{"compound": "H5NCl2", "space_group": "Imm2", "system": "at 4 GPa", "method": "rVV10", "lowest optical phonon at the zone centre (negative if imaginary) [cm⁻¹]": 123.8}
{"compound": "Ga₄AlSb₂As₃", "space_group": "R3m", "method": "PET-OMat-S (machine-learned potential)", "lowest optical phonon at the zone centre (negative if imaginary) [cm⁻¹]": 37.28, "mean lattice thermal conductivity at 300 K [W/(m K)]": 15.16, "lattice thermal conductivity across the c axis at 300 K [W/(m K)]": 17.16, "lattice thermal conductivity along the c axis at 300 K [W/(m K)]": 11.15, "mean lattice thermal conductivity at 300 K with a single isotope of each element [W/(m K)]": 15.40}
{"compound": "Zn₃BN₃", "space_group": "P4/mmm", "method": "DFT-PBEsol", "lowest optical phonon at the zone centre (negative if imaginary) [cm⁻¹]": 77.91}
{"compound": "Zr₂InN", "space_group": "R3̄m", "method": "DFT-r2SCAN", "lowest optical phonon at the zone centre (negative if imaginary) [cm⁻¹]": 89.32}
{"compound": "Sc₂SiSe", "space_group": "R3̄m", "method": "DFT-r2SCAN", "lowest optical phonon at the zone centre (negative if imaginary) [cm⁻¹]": 163.9}
{"compound": "Al₄PAs₂Sb", "space_group": "I4̄2m", "system": "ε_[100] = +2%, uniaxial", "method": "DFT-r2SCAN", "lowest optical phonon at the zone centre (negative if imaginary) [cm⁻¹]": 98.04, "mean lattice thermal conductivity at 300 K [W/(m K)]": 40.20, "lattice thermal conductivity across the c axis at 300 K [W/(m K)]": 41.25, "lattice thermal conductivity along the c axis at 300 K [W/(m K)]": 38.11, "mean lattice thermal conductivity at 300 K with a single isotope of each element [W/(m K)]": 40.79}
{"compound": "ordered Ba₀.₈Ca₀.₂Te", "space_group": "I4/mmm", "system": "biaxially strained by +1.6% in the (110) plane", "method": "DFT-PBEsol", "lowest optical phonon at the zone centre (negative if imaginary) [cm⁻¹]": 25.42}
{"compound": "B₂NP", "space_group": "R3m", "system": "biaxially strained by +4.5% in the (101̄0) plane", "method": "DFT-PBEsol", "lowest optical phonon at the zone centre (negative if imaginary) [cm⁻¹]": 295.9}
{"compound": "ordered Ta₀.₂₅Nb₀.₇₅Mo", "space_group": "Pmmm", "method": "DFT-PBEsol", "lowest optical phonon at the zone centre (negative if imaginary) [cm⁻¹]": 92.93}
{"compound": "ordered Mg₀.₂₅Cd₀.₇₅S", "space_group": "P3m1", "method": "PET-OMat-S (machine-learned potential)", "lowest optical phonon at the zone centre (negative if imaginary) [cm⁻¹]": 37.08}
{"compound": "Sc5Nb2O12", "space_group": "C2/m", "system": "-0.5% biaxial strain in the (100) plane", "method": "PET-MAD-S 1.6 (machine-learned potential)", "lowest optical phonon at the zone centre (negative if imaginary) [cm⁻¹]": 106.2}
{"compound": "TiPtCu", "space_group": "P4/nmm", "method": "DFT-PBEsol", "lowest optical phonon at the zone centre (negative if imaginary) [cm⁻¹]": 95.02}
{"compound": "HfSiS₄", "space_group": "I4₁/amd", "method": "DFT-r2SCAN", "lowest optical phonon at the zone centre (negative if imaginary) [cm⁻¹]": -46.40, "mean electronic relative permittivity": 7.538, "long-wavelength refractive index (mean over directions)": 2.746, "birefringence (extraordinary less ordinary index)": 0.234}
{"compound": "BiOI", "space_group": "C2/m", "method": "HSE06+D3(BJ)", "lowest optical phonon at the zone centre (negative if imaginary) [cm⁻¹]": 42.90}
{"compound": "D019 Fe₃Ga", "system": "biaxially strained by -0.8% in the (101̄0) plane", "method": "PET-OMat-S (machine-learned potential)", "lowest optical phonon at the zone centre (negative if imaginary) [cm⁻¹]": 123.8}
{"compound": "SrZrSi₂O₇", "space_group": "C2", "method": "DFT-r2SCAN", "lowest optical phonon at the zone centre (negative if imaginary) [cm⁻¹]": 56.53, "mean electronic relative permittivity": 3.188, "long-wavelength refractive index (mean over directions)": 1.786}
{"compound": "SnS₂", "space_group": "Fd3̄m", "method": "DFT-PBEsol", "lowest optical phonon at the zone centre (negative if imaginary) [cm⁻¹]": 57.52, "birefringence (extraordinary less ordinary index)": 0.000, "experiment": "SnS2 (CdI2 type, P-3m1): size of the birefringence = 0.69 (single crystal, at 690 nm)"}
{"compound": "MgLaAg₂", "space_group": "R3̄m", "method": "DFT-r2SCAN", "lowest optical phonon at the zone centre (negative if imaginary) [cm⁻¹]": 84.84}
{"compound": "anti-CdI2-type Ti₂O", "method": "PET-MAD-S 1.6 (machine-learned potential)", "lowest optical phonon at the zone centre (negative if imaginary) [cm⁻¹]": 163.5}
{"compound": "ordered Mg₁.₇₅Zn₀.₂₅Ge", "space_group": "P4̄3m", "method": "DFT-r2SCAN", "lowest optical phonon at the zone centre (negative if imaginary) [cm⁻¹]": 95.02}
{"compound": "ordered GeS₁.₅Se₀.₅", "space_group": "Pm", "system": "biaxially strained by +2% in the (100) plane", "method": "DFT (LDA)", "lowest optical phonon at the zone centre (negative if imaginary) [cm⁻¹]": 95.25}
{"compound": "2H-Si₀.₅Ge₀.₅", "system": "at a pressure of 4 GPa", "method": "DFT-HSE06", "lowest optical phonon at the zone centre (negative if imaginary) [cm⁻¹]": 71.10}
{"compound": "InSbS₃", "space_group": "Cmc2₁", "system": "ε_[010] = +2.4%, uniaxial", "method": "PET-OMat-S+D3(BJ) (machine-learned potential)", "lowest optical phonon at the zone centre (negative if imaginary) [cm⁻¹]": 31.27}
{"compound": "hafnon (HfSiO₄)", "system": "ε_[001] = +1.5%, uniaxial", "method": "SevenNet-l3i5 (machine-learned potential)", "lowest optical phonon at the zone centre (negative if imaginary) [cm⁻¹]": 131.7}